Calculations on rhodium metal (Rh) with rev-vdW-DF2 yield a nearest-neighbour Rh-Rh distance of 2.695 Å.